At the GGA-PBEsol level, neptunium disilicide (NpSi2) (C2/c) (+1% isotropic strain within the (010) plane) shows a first-shell Np bond distance (max.) of 3.079 Å and a strain perpendicular to the (010) plane of -0.354 %.